Computed values

- Si, Zn(Si)–V(Si) pair, charge -2, spin 1, about C3v symmetry, nucleus: Si with 3 Si at 2.37 Å, with the most spin, mean of 3 alike: HSE (remark: the isotropic part lacks core polarization) principal ²⁹Si hyperfine value (smallest in size) -220 MHz, principal ²⁹Si hyperfine value (middle in size) -221 MHz, principal ²⁹Si hyperfine value (largest in size) -274 MHz